First-principles data

With r2SCAN with half a core hole, we obtain for the O atom (of those within 4 Å) whose 1s level changes most at an O vacancy (charge +2) in a-InGaZnO (In:Ga:Zn = 1:2:1) (remark: such values missed their lab check; a learned potential made the glass; some sites include a lasting rearrangement of the glass) an O K-edge XANES centroid energy (max. of 16 sites, range 528–548 eV, broadening 1 eV, calibrated to the expt. ZnO peak) of 539.34 eV, a 1-sigma spread of the intensity-weighted mean energy of the O K-edge absorption over 16 sites of 0.30 eV, an O K-edge XANES onset energy shift with respect to the same atom in the defect-free host, 16-site average of -0.12 eV, a lowest value over 16 sites of the oxygen K-edge X-ray absorption onset shift, referenced to the same atom without the defect of -1.22 eV, an O K-edge absorption onset shift relative to the same atom without the defect, maximum over 16 sites of 0.65 eV and a 1σ width of the distribution of O K-edge absorption onset shifts over 16 sites of 0.47 eV.
Calculations on wz-AlN with a cation-site B concentration of 16.7% ((0001) film, 0% biaxial strain, Al40B8N48 SQS cell, homogeneous polarization switching via the h-BN-like structure) with r²SCAN yield a P_s = ΔP/2 along the c axis of 143.0 μC/cm².
Calculations on substitutional P on the Al site in α-alumina (neutral defects, 1 × 10²⁰ cm⁻³, directionally averaged) with PBEsol (partly with r2SCAN force constants) + T-matrix and Boltzmann transport (remark: the same calculation in r2SCAN missed its lab check) yield a phonon thermal conductivity k_ph at room temperature for a Casimir length of 20 nm of 10.7 W m⁻¹ K⁻¹, a phonon thermal conductivity k_ph at room temperature for a Casimir length of 100 nm of 16.7 W m⁻¹ K⁻¹ and a phonon thermal conductivity k_ph at room temperature for a Casimir length of 1000 nm of 24.2 W m⁻¹ K⁻¹.
Calculations on cubic molybdenum in Im-3m, #229 ([100] tensile test at a constant confining pressure of 4 GPa, other stresses relaxed, stress and strain measured from the hydrostatically compressed state) with GGA-PBEsol (remark: not checked against measurements) yield an ideal tensile strength (first maximum of the true stress) of 31.1 GPa and an engineering tensile strain at peak stress of 12.5 %.
Calculations on a vacancy of O in monoclinic HfO2 in P21/c (on the O site with 3 Hf neighbours at a mean 2.08 Å, net spin 0 μB at charge +2 and 1 μB at charge +1) with DD-r2SCAN (remark: from an extrapolated curve; such barriers missed their lab check, and real ones can be far lower) yield a classical barrier to electron trapping by the defect in charge state +2, from configuration-coordinate curves of 0.35 eV.
With ωB97X-D3(BJ), we obtain for gaseous 1,3-C4H6 (name: 1,3-butadiene) a Hirshfeld charge on each CH2 group of 0.01 e and a Hirshfeld charge on each CH group of -0.01 e.
With RPBE + harmonic transition-state theory on rescaled rev-vdW-DF2 geometries and vibrations, we obtain for outward migration of atomic hydrogen at the silicon-terminated (111) surface of NiSi2 (H coverage 2.0 atoms/nm², from the most stable site at 2.58–5.16 Å depth to the most stable subsurface site up to 2.58 Å deep, tunneling neglected) (remark: not checked against measurements) a log₁₀(k/s⁻¹) at 200 °C of 11.3, a log₁₀(k/s⁻¹) at 300 °C of 11.7 and a log₁₀(k/s⁻¹) at 400 °C of 11.9.
Calculations on orthorhombic Ru2Lu3Ge3 in Cmcm, #63 (r2SCAN-optimized geometry with lattice parameters a < b < c) with PBEsol + Boltzmann transport with a constant relaxation time (remark: the same calculation in r2SCAN missed its lab check on Hall coefficients for a constant mean free path; so anisotropic that a polycrystal's value can lie far from the mean) yield a low-field Hall coefficient R_0 for H ∥ a at T = 295 K of 11.5 ×10⁻¹⁰ m³/C, a normal Hall coefficient at 295 K (low field along b, negative for n-type conduction) of 10.7 ×10⁻¹⁰ m³/C, a R_H (ordinary, B → 0, B ∥ c, T = 295 K, negative if electron-like) of 8.81 ×10⁻¹⁰ m³/C and a 295 K ordinary Hall coeff. (low field, avg. over directions, − for electrons, + for holes) of 10.3 ×10⁻¹⁰ m³/C.
Calculations on the etch step (*Si)SiF3 + HCl(g) → *SiH + SiClF3(g) (HCl breaking the last Si-Si back bond; once the site has reacted with 2 HF) on mono-H-terminated Si(100)-(2×1) (one H bonded to each dimer atom) (in-plane supercell area: 1.18 nm2) with ωB97M-V//r2SCAN+rVV10 (remark: not checked against measurements; other bonds change too) yield an energy of reaction from the isolated reactants to the adsorbed products, without desorption of -0.40 eV.
With r2SCAN + a Boltzmann size-effect model, we obtain for CsCl-type RhMg (orientation-averaged, single crystal, diffuse surface scattering (p = 0)) (remark: not checked against measurements; its bulk resistivity comes from a calculation that missed its lab check) a square-wire resistivity at 295 K and 5 nm linewidth of 19.4 uOhm cm, a square-wire resistivity at 295 K and 10 nm linewidth of 11.8 uOhm cm, a square-wire resistivity at 295 K and 20 nm linewidth of 7.92 uOhm cm and a square-wire resistivity at 295 K and 50 nm linewidth of 5.59 uOhm cm.
With B2GP-PLYP-D3(BJ)//ωB97X-D3(BJ), we obtain for the reaction IrOI2(g) → IrI2(g) + O(g) (remark: not checked against measurements) a 0 K bond dissociation energy of 4.80 eV.
Calculations on hexagonal TaSnS2 in P6_3/mmc, #194 (after r2SCAN structural relaxation) with r2SCAN + spin-orbit coupling + Boltzmann transport with a constant relaxation time (remark: the same calculation in r2SCAN missed its lab check on Hall coefficients for a constant mean free path; may not be converged; so anisotropic that a polycrystal's value can lie far from the mean) yield a low-field Hall coefficient R_0 for H ∥ a at T = 295 K of 2.43 ×10⁻¹⁰ m³/C, a R_H (ordinary, B → 0, B ∥ c, T = 295 K, negative if electron-like) of -0.540 ×10⁻¹⁰ m³/C and a 295 K ordinary Hall coeff. (low field, avg. over directions, − for electrons, + for holes) of 1.44 ×10⁻¹⁰ m³/C.
Calculations on an unsupported (001) nanosheet comprising 6 cationic layers of m-HfO2 (P21/c) (2×1 cell, bare, doped with 1 La for Hf and 1 interstitial H per 53 Å² cell, dopants in the middle layers) with PBEsol on r2SCAN+rVV10 geometries (remark: not checked against measurements) yield a doping reaction energy (reactants: H2O and hexagonal La2O3, by-product: monoclinic HfO2) of 0.932 eV per La and a doping-induced change in vacuum-level offset (absolute value) of 0.21 eV.
With r2SCAN with semicore states, we obtain for an O atom (bonded to 3 In at 2.07 to 2.15 Å) in amorphous-phase In2O3 (melt-quench model no. 4, without defects) (remark: such values missed their lab check; a learned potential made the glass) an oxygen-17 quadrupolar coupling C_Q of 4.84 MHz.
With ωB97M-V//r2SCAN+rVV10, we obtain for the reaction Sc* + 3 F* + 2 NH3(g) → Sc vacancy + ScF3(NH3)2(g) at a top Sc atom (originally bonded to 5 F) on five-coordinate site of ScF3(100) (in-plane supercell area: 1.62 nm2) (remark: not checked against measurements; the vacancy's form may be peculiar to r2SCAN+rVV10) a net reaction energy per atom removed of 2.90 eV.
With GGA-PBEsol, we obtain for wz-BeO with a cation-site Mg concentration of 25% (fully relaxed Be36Mg12O48 supercell, one special quasi-random structure) (remark: not checked against measurements) a thickness-extensional coupling factor squared, k_t² of 6.5 %.
With B2GP-PLYP-D3(BJ)//ωB97X-D3(BJ), we obtain for gaseous ReI3 (name: rhenium triiodide) (remark: not checked against measurements) an IE_v of 7.70 eV, an adiabatic ionisation potential (AIP) of 7.39 eV and an EA (adiabatic) of 2.73 eV.
Calculations on H interstitial in an amorphous In-Zn mixed oxide (In:Zn = 2:1 by moles of metal) (168-atom supercell, sample 8) with HSE (remark: a learned potential made the glass; the activation energy is too high, to judge by measurements; corrected for the glass's own relaxation) yield an E_m (long-range, from the deepest site), q = +1 of 1.34 eV.
With HSE06 on r2SCAN geometries, we obtain for an O atom (neighbours Ga at 1.81 Å (which has 4 O), Zn at 1.92 Å (4 O), In at 2.23 Å (5 O); 3.45 Å from the defect) at an O vacancy (charge 0; the missing O was bonded to 2 In and 2 Zn; nearest metals In at 1.7 Å, In at 2.2 Å, Zn at 2.2 Å, Zn at 2.6 Å and In at 3.4 Å) in amorphous In-Ga-Zn oxide (In:Ga:Zn = 4:2:3) (remark: such values missed their lab check; a learned potential made the glass) an oxygen-17 quadrupolar coupling C_Q of 5.39 MHz and an EFG asymmetry parameter η of 0.15.
With r²SCAN, we obtain for an O atom (bonded to 1 In, 1 Ga and 2 Zn; 3.93 Å from the defect) at an O vacancy holding one H (charge -1; as H on metal; the missing O was bonded to 3 In and 1 Ga; nearest metals Ga at 1.6 Å, In at 2.2 Å, In at 2.4 Å, In at 2.5 Å and Ga at 3.4 Å) in amorphous In-Ga-Zn oxide (In:Ga:Zn = 2:1:2) (remark: not checked against measurements; a learned potential made the glass; it may ionize in a larger cell; metals trap two of the electrons, and in HSE06 such forms are almost never as stable as charge +1; includes a lasting rearrangement of the glass; without the cell's charged background, about 0.2 eV higher per unit of positive charge; with the core hole its sign may differ) an O 1s BE shift (initial state only) vs. mean O BE of the defect-free film of 0.00 eV and an initial-state O 1s core-level binding energy shift relative to the same atom in the defect-free structure of -0.13 eV.
Calculations on substitutional Fe on the In site in rhombohedral indium gallium zinc oxide in R3m, #160 (ordered structural model, 1×10²⁰ neutral defects per cm³, each with 5 unpaired electrons, at 300 K within the RTA) with PBEsol (partly with r2SCAN force constants) + T-matrix and Boltzmann transport (remark: the same calculation in r2SCAN missed its lab check; leaves out scattering by the defect's spin or reorientation; the real, disordered material conducts heat much less well) yield a frequency below which phonons contribute 50% of κ_L of 1.6 THz and a phonon mean-free-path threshold below which 50% of heat conduction occurs of 190 nm.
With ωB97M-V//ωB97X-D3(BJ), we obtain for gaseous AsMe (name: methylarsenic) an As 4p component of the MO emptied upon vertical ionization of 94 %, a H 1s component of the MO emptied upon vertical ionization of 4 % and a root-mean-square orbital radius r_rms of the electron removed by vertical ionization of 1.5 Å.
With scalar-relativistic PBE0, we obtain for an isolated pair of neutral O and Ta atoms (lowest electronic state found, head-on collision, by centre-of-mass energy) (remark: not checked against measurements; lacks spin-orbit coupling, which matters here) a turning-point distance for a collision energy of 1 eV of 1.293 Å, a turning-point distance for a collision energy of 3 eV of 1.264 Å, a turning-point distance for a collision energy of 10 eV of 1.187 Å, a turning-point distance for a collision energy of 30 eV of 1.056 Å and a turning-point distance for a collision energy of 100 eV of 0.861 Å.
With r2SCAN molecular dynamics, we obtain for one impact of a neutral 14.3 eV Xe atom on clean (111)-oriented platinum surface (incident axis tilted 45° from the surface normal, two top-layer Pt atoms 0.92 and 1.05 Å off axis, slab T = 0 K, depth from the top host atom (+ below, − above)) (remark: one trajectory, not a mean) a r(projectile–nearest atom) at t = 1.3 fs of 4.42 Å, a r(projectile–nearest atom) at t = 16.5 fs of 3.92 Å, a r(projectile–nearest atom) at t = 30.6 fs of 3.51 Å, a r(projectile–nearest atom) at t = 44.8 fs of 3.18 Å, a r(projectile–nearest atom) at t = 59 fs of 2.83 Å and a r(projectile–nearest atom) at t = 73.6 fs of 2.24 Å.
Calculations on W(CH3)3(CH)(ads) → W(CH3)3(ads) + CH(ads) on W(110) with rev-vdW-DF2 (remark: this method missed its lab check) yield an activation barrier relative to the adsorbed reactant of 0.54 eV.
With r2SCAN+rVV10, we obtain for the ligand transfer O* + SF4 → O-SF3* + F*, which hands F to a top Co atom (originally bonded to 5 O) on pristine CoO(100) surface (in-plane supercell area: 1.42 nm2) a fluorine-cobalt distance in the transition-state geometry, for the bond that forms of 1.86 Å, a sulfur-oxygen distance in the transition-state geometry, for the bond that forms of 1.64 Å, a sulfur-fluorine distance in the transition-state geometry, for the bond that breaks of 2.35 Å and a lower bound for the TS imaginary mode (magnitude) of 153 cm⁻¹.
With GGA-PBEsol, we obtain for an adsorbed Ir cluster of 2 atoms on alpha-cristobalite SiO2 (101) having 4.9 NH2 sites per nm² (lowest-energy geometry found, no chemical reaction with the support) (remark: the same calculation in r2SCAN+rVV10 missed its lab check; may include a change of the surface itself; rests on an intact structure that is metastable against reacting with the surface; the surface is metastable, as it has a lower form) an energy released per atom when isolated adatoms aggregate into the cluster (positive if exothermic) of 0.40 eV, a dissociation energy for loss of one atom as an isolated adatom of 0.79 eV, an E_f/atom, referenced to the bulk metal of 4.18 eV and a per-atom atomization energy of the supported cluster, to free atoms and the bare surface of 4.20 eV.
Calculations on gaseous N(OH) (name: hydroxonitrogen) with ωB97M-V//ωB97X-D3(BJ) (remark: the singlet is spin-contaminated, so the true gap may differ much) yield a S–T gap E_singlet − E_triplet (without ZPVE) of 0.44 eV.
Calculations on the surface reaction cyclo[C(CHCH)CCHCHCHCH](ads) → cyclo[C(CCH)CCHCHCHCH](ads) + H(ads) on Ru(10-15) with rev-vdW-DF2 yield a transition-state C–H bond length for the bond being broken of 1.57 Å, an absolute value of the transition-state imaginary frequency, frozen slab of 829 cm⁻¹, a q_Bader(ads) at the TS of -1.20 e and a ΔZPE‡ (forward) of -0.12 eV.
With PBE0-D3(BJ)/SMD//B3LYP-D4, we obtain for the combined attack of HF and H3O⁺ on a Ge(OH)2F-OGe(OH)3 cluster representing GeO2 with Ge–O bond rupture in aqueous medium (1 M pre-complexed etchant, +3 explicit H2O, associative route) (remark: this method missed its lab check; the change with temperature is unreliable) a log10(k_Eyring/s⁻¹) per bond at 80 °C with 1 mol/L pre-associated etchant of 7.2.
With ωB97M-V//ωB97X-D3(BJ), we obtain for gaseous SiHI2 a ground-state spin multiplicity of 2.
With optB88-vdW//rev-vdW-DF2, we obtain for the surface reaction cyclo[CH(O)CHCHCHCH](ads) → cyclo[CCHCH(O)CHCH](ads) + H(ads) on Ir(211) (remark: not checked against measurements) a reaction energy relative to isolated adsorbed species, without coadsorbate interactions of 0.47 eV.